Pt3STe3Se2 (space group R3) was studied in HSE06+D3(BJ) (remark: doubtful: the cell and its end members may not have kept one structure), where its energy of mixing from Pt3SSe5 and Pt3STe5 in the R3 structure equals 1.173 meV/atom.